r²SCAN+rVV10//rev-vdW-DF2 run on adsorbed I atoms on the Ru/Si-terminated RuSi(110) facet, CsCl prototype, 0.97 nm² of surface per periodic cell (remark: not checked against measurements) finished: adsorbate formation energy averaged over the layer, 1.0 nm⁻², with the chemical potential set by I2(g) = -1.74 eV, adsorbate formation energy averaged over the layer, 2.1 nm⁻², with the chemical potential set by I2(g) = -1.76 eV, adsorbate formation energy averaged over the layer, 3.1 nm⁻², with the chemical potential set by I2(g) = -1.77 eV, adsorbate formation energy averaged over the layer, 4.1 nm⁻², with the chemical potential set by I2(g) = -1.80 eV, adsorbate formation energy averaged over the layer, 5.1 nm⁻², with the chemical potential set by I2(g) = -1.60 eV, adsorbate formation energy averaged over the layer, 6.2 nm⁻², with the chemical potential set by I2(g) = -1.48 eV